First-principles data

- hexagonal Gd4C2H2Se (space group P63/mmc): r²SCAN density 7.74 g/cm³, energy above competing phases 24 meV/atom, cohesive energy 5.16 eV/atom
- monoclinic MgFeO2 (space group C2/m): r2SCAN+U density 4.73 g/cm³, energy above competing phases 18 meV/atom